DFT results

(110)-oriented CuPd$_3$Fe surface (space group #63), 7.6 Å film
functional: MS-B86bl
remark: doubtful: it includes the strain energy of another functional's geometry
surface energy γ: 1.86 J m⁻²

RuRh2Pt (space group I-4m2), (100) surface, 3.8 Å film
functional: r²SCAN+SOC
surface energy γ: 2.61 J m⁻²

(001)-oriented FeHfGe surface (space group #139), 6.6 Å film
functional: r2SCAN
surface energy γ: 1.74 J m⁻²

(001)-oriented tetragonal yttrium dicarbide surface, 12.3 Å film
functional: MS0
remark: doubtful: it includes the strain energy of another functional's geometry
surface energy γ: 1.05 J m⁻²

(311)-oriented L12 GaPu$_3$ surface, 8.0 Å film
functional: PBEsol
remark: not the ground state
surface energy γ: 1.47 J m⁻²

(110)-oriented AlCuIrHf surface (space group #216), 11.0 Å film
functional: PET-OMAD-S (machine-learned potential)
surface energy γ: 1.70 J m⁻²

(110)-oriented BiCuCa surface (space group #216), 7.0 Å film
functional: HSE06
remark: doubtful: it includes the strain energy of another functional's geometry
surface energy γ: 0.68 J m⁻²

(11$\bar{2}$0)-oriented Sc$_4$GaC$_2$Bi surface (space group #187), 6.7 Å film
functional: HSE06
remark: doubtful: it includes the strain energy of another functional's geometry
surface energy γ: 1.37 J m⁻²

(001)-oriented Rh$_4$Cr$_3$ surface (space group #12), 11.6 Å film
functional: r2SCAN
surface energy γ: 2.40 J m⁻²

(11$\bar{2}$0)-oriented Ga$_4$MgSr surface (space group #187), 4.4 Å film
functional: vdW-DF3-opt2
remark: doubtful: it includes the strain energy of another functional's geometry
surface energy γ: 0.80 J m⁻²

(100)-oriented InTi$_8$ surface (space group #139), 17.7 Å film
functional: N12
remark: doubtful: it includes the strain energy of another functional's geometry
surface energy γ: 2.27 J m⁻²

(110)-oriented BeGeSb$_2$ surface (space group #122), 10.3 Å film
functional: r²SCAN+D3(BJ)
surface energy γ: 0.92 J m⁻²

Hf2RhZn (space group P4/mmm), (110) surface, 4.6 Å film
functional: r2SCAN
surface energy γ: 1.81 J m⁻²

(10$\bar{1}$0)-oriented ZnCu$_2$AuY$_4$ surface (space group #166), 5.7 Å film
functional: HSE06
remark: doubtful: it includes the strain energy of another functional's geometry
surface energy γ: 1.19 J m⁻²

(11$\bar{2}$0)-oriented Al$_3$AgNi surface (space group #160), 8.5 Å film
functional: rev-vdW-DF2
remark: doubtful: it includes the strain energy of another functional's geometry
surface energy γ: 1.26 J m⁻²

Y2RuFe3 (space group P63/mmc), (10-10) surface, 4.4 Å film
functional: HSE06
remark: doubtful: it includes the strain energy of another functional's geometry
surface energy γ: 1.00 J m⁻²